{"compound": "Co3Y2Si5", "space_group": "No. 72", "method": "DFT-r2SCAN", "Vzz(Y) [×10²¹ V/m²]": 1.77, "Y quadrupolar asymmetry parameter ηQ": 0.08}